First-principles data

Crystal, Case, Method, Remark, Transition level above valence band of ZnO (+2/0) [eV]
vacant oxygen site near the boundary between (11-20)-oriented ZnO and its amorphous Al2O3 overlayer, "0.5 Å from interface 1 in a-Al2O3, coordinated by 2 Al and 1 Zn", TASK, one site in one model; one charge is only metastable; a lower structure may be missing; the same calculation in HSE06 missed its lab check, 2.78